Calculated properties

Calculations on TiNiGa (P-62m) with SG4 yield a computed band-gap energy of 0.0 eV.
Calculations on Ba₂HfSe₄ (#139) (+1% (001) biaxial strain) with HSE06 hybrid DFT yield a computed band-gap energy of 1.2 eV.
Calculations on GaAl2As3 (I-4m2) with DFT (PBEsol) yield a computed band-gap energy of 1.2 eV.
With r2SCAN meta-GGA, we obtain for LaZn₂GaAl (#44) a computed band-gap energy of 0.0 eV.
With HSE06 hybrid DFT, we obtain for NbAu₂Ga (#65) a computed band-gap energy of 0.0 eV.
Calculations on Sr₃Fe₂PbO₉ (#164) with DFT (PBEsol) (remark: doubtful: it relaxed to a cell whose proportions differ from the given one's by over 8%) yield a computed band-gap energy of 0.0 eV.
Calculations on Na₃H₂F (#139) with GW (G₀W₀@r2SCAN) yield a computed band-gap energy of 7.1 eV.
Calculations on CdSnSiO₅ (#15) (under uniaxial strain of -2.4% in the [001] direction) with HSEsol yield a computed band-gap energy of 4.1 eV.
Calculations on Pt₇Ni₂ (#162) (pressure: 2.5 GPa) with HSE06 hybrid DFT yield a computed band-gap energy of 0.0 eV.
Calculations on Sn₂Ge₅C (#35) with PBEsol+D3 yield a computed band-gap energy of 0.0 eV.
With HSE06 hybrid DFT, we obtain for aluminum thiophosphate (AlPS₄) (#82) a computed band-gap energy of 3.6 eV.
Calculations on MgTiZn2 (Fm-3m) with BEEF-vdW yield a computed band-gap energy of 0.0 eV.